Simulation summary

We ran LAK on r2SCAN geometries on an O atom (bonded to 1 In, 1 Ga and 1 Zn; 3.11 Å from the defect) at interstitial H (charge +1; as a hydroxyl; nearest metals Zn at 2.4 Å, In at 2.6 Å, In at 2.7 Å, Zn at 2.9 Å and Zn at 3.0 Å) in a-InGaZnO4 cooled at a rate of 3 × 10¹² K/s (remark: such values missed their lab check; a learned potential made the glass) and found that its quadrupole coupling C_Q of ¹⁷O is 3.78 MHz.